Calculated properties

## silanol-terminated alpha-quartz SiO2 (0001) surface, 9.7 OH nm⁻², all geminal, etch step (*O)2SiF2 + HF(g) + NH3(g) → (*O)SiF3 + *OH + NH3(g) (HF breaking the Si-O back bond, with NH3 as the proton's relay), 1.44 nm² cell
HSE06-D3(BJ)//r2SCAN+rVV10 results
remark: not checked against measurements; a better way to the gas may need less
ΔE_des of the gaseous product: 0.56 eV

## β-Si3N4(0001) with surface densities of 6.0 NH2/nm² and 6.0 NH/nm², etch step (*N)2(*NH)Si(NH2) + HF(g) + HF(g) → (*N)(*NH)SiF(NH2) + *NH + HF(g) (HF breaking the Si-N back bond (to *N), with a second HF as the proton's relay), 1.50 nm² cell
ωB97M-V//r2SCAN+rVV10 with a CCSD(T) cluster correction results
remark: not checked against measurements; a better way to the gas may need less
ΔE_des of the gaseous product: 0.30 eV